DFT results

According to r²SCAN, Ti3Co5Ni15P6 (space group R3m) has a transport spin polarization (negative if minority spins dominate) of -3 %, a lowest intraband plasma frequency over all polarization directions of 1.16 eV, a largest principal plasma frequency of 1.30 eV, a resistivity × mean free path (ρλ) of 42.5 10⁻¹⁶ Ω m², a best-axis ρλ product of 39.8 10⁻¹⁶ Ω m² and a ρλ along the worst axis of 49.3 10⁻¹⁶ Ω m².